First-principles data

crystal & space group & theory & mean atomic volume [Å³ per atom] \\
\hline
Mg4Te3Se & Amm2 & PBEsol & 32.8 \\